DFT results

Formula	Space group	Case	Method	Calculated band gap [eV]
disilicon dinitride oxide	Cmc2_1	-	M11	11.4
BaMgAsH	P4/nmm	-	DD-RSH-CAM	2.1
Sc2CuAuC	P4/mmm	at p = 4 GPa	MS-PBEl	0.0
RbN3	R-3m	on the lattice of KN3	SCAN0	6.3